Within r2SCAN, cubic TmAu2In (Fm-3m, No. 225) (in the TmCu2In lattice) is found to have a calculated band gap E_g of 0.00 eV.

Within PBEsol, orthorhombic W8SiCN6 (Fmm2, No. 42) (uniaxial ε_[100] = -3%, ε_⊥ = 0) is found to have a calculated band gap E_g of 0.00 eV.